First-principles data

## rhombohedral BaPdH2 (R-3m)
PET-OMat-S (machine-learned potential) results
elastic stiffness constant C44: 5.69 GPa
Poisson's ratio (Voigt–Reuss–Hill average): 0.355
longitudinal wave velocity of the polycrystalline aggregate: 2.855 km s⁻¹
polycrystalline transverse sound velocity: 1.352 km s⁻¹
Debye temperature ΘD from the average sound velocity: 165.0 K

## rhombohedral CdZn4S4Te (R3m)
PET-MAD-S 1.6+D3(BJ) (machine-learned potential) results
elastic stiffness constant C44: 22.26 GPa
Poisson's ratio (Voigt–Reuss–Hill average): 0.323
longitudinal wave velocity of the polycrystalline aggregate: 4.631 km s⁻¹
polycrystalline transverse sound velocity: 2.369 km s⁻¹
Debye temperature ΘD from the average sound velocity: 282.0 K

## TaNb2VN4 (P3m1)
PET-MAD-S 1.6 (machine-learned potential) results
elastic stiffness constant C44: 211.6 GPa
Poisson's ratio (Voigt–Reuss–Hill average): 0.192
longitudinal wave velocity of the polycrystalline aggregate: 7.774 km s⁻¹
polycrystalline transverse sound velocity: 4.801 km s⁻¹
Debye temperature ΘD from the average sound velocity: 723.8 K

## tetragonal MgCd2Zn2Te5 (I-4m2)
PET-MAD-S 1.6 (machine-learned potential) results
elastic stiffness constant C44: 22.77 GPa
Poisson's ratio (Voigt–Reuss–Hill average): 0.315
longitudinal wave velocity of the polycrystalline aggregate: 3.476 km s⁻¹
polycrystalline transverse sound velocity: 1.806 km s⁻¹
Debye temperature ΘD from the average sound velocity: 189.4 K